First-principles data

Within MACE-MPA-0 (machine-learned potential), ordered Mg0.5Cd0.5S (P-4m2) is found to have a mean atomic volume of 24.7 Å3/atom.

Within PET-OMat-S (machine-learned potential), Sc4NiPt3Cu4Sn4 (P-43m) (+2% biaxial strain in the (001) plane) is found to have a mean atomic volume of 17.1 Å3/atom.

Ga2TeSe (P-6m2) (P-6m2 order with 0% unlike pairs) was studied in r2SCAN+D3(BJ), where its mean atomic volume equals 27.3 Å3/atom.

Sc2Bi2BaSe7 (R32) was studied in hybrid DFT (HSE06), where its mean atomic volume equals 41.8 Å3/atom.

Sn2CoCu3Ag2 (Pm) (at p = 8 GPa) was studied in PET-OMat-S (machine-learned potential), where its mean atomic volume equals 14.8 Å3/atom.

Fe4Pd4Ni5 (I4/m) was studied in EAM (force field), where its mean atomic volume equals 12.5 Å3/atom.

Within PET-OMat-S (machine-learned potential), NiMn4Ta5 (P4/mmm) (at p = 4 GPa) is found to have a mean atomic volume of 14.1 Å3/atom.

Ga2In3As3Sb2 (Imm2) was studied in DFT (r2SCAN), where its mean atomic volume equals 28.7 Å3/atom.